First-principles data

## NbWTe4 (space group P-1)
r2SCAN meta-GGA results
energy of formation: -0.31 eV per atom

## Rh₅Sn₃ (space group Pbam)
r2SCAN meta-GGA results
bulk modulus: 187 GPa

## Mn7Al19 (space group P-3m1)
r2SCAN meta-GGA results
net moment: 0.00 μB per atom

## Zr₅GaBi₂ (space group P4/mmm)
r2SCAN+rVV10 results
density: 8.89 g/cm³
energy above competing phases: 270 meV/atom
cohesive energy: 5.06 eV/atom
states at Fermi level: 0.72 per eV per atom

## SrTiO₂(TeO₃) (space group P2₁)
r2SCAN meta-GGA results
energy of formation: -2.53 eV per atom

## GaV₂O₄ (space group I4₁md)
r2SCAN+U results
net moment: 0.00 μB per atom

## VMo3S8 (space group P-6m2)
r2SCAN meta-GGA results
remark: the magnetic order is undecided
net moment: 0.08 μB per atom

## Yb8CoBi3N3 (space group P4/mmm)
r2SCAN+rVV10 results
volume: 20.8 Å³ per atom

## Ag₅AlS₄ (space group Pc)
r2SCAN+rVV10 results
volume: 19.8 Å³ per atom

## alpha-SnO (space group P4/nmm), no spin
r2SCAN+rVV10 results
energy of formation: -1.43 eV per atom
observed: SnO (P4/nmm): formation enthalpy -280.7 kJ/mol (298 K)

## CaCl₂F₈ (space group C2/m)
diffusion Monte Carlo on cohesion (with LDA's fixed nodes, against r2SCAN) results
correction by diffusion Monte Carlo to the cohesive energy: -0.32 eV per atom

## MnCrOF₂ (space group P1)
r2SCAN+U results
largest atomic moment: 4.24 μB
magnetisation: 0.00 T
lead of parallel spins over the best other order: -132 meV per magnetic atom

## VSe₅ (space group C2)
r2SCAN+rVV10 results
bulk modulus: 22 GPa

## TeS₇ (space group P2₁/c)
r2SCAN+rVV10 results
net moment: 0.00 μB per atom

## BeVS₃ (space group C222₁), double counting: following, bands: r2scan, kelvin: 600
r2SCAN+DMFT at 600 K, paramagnetic results
paramagnet's largest lasting local moment along one axis by DMFT: 1.17 μB
largest instantaneous local moment along one axis by DMFT: 1.88 μB

## Nb₂Te₃ (space group C2/m)
r2SCAN+rVV10 results
calculated band gap: 0.00 eV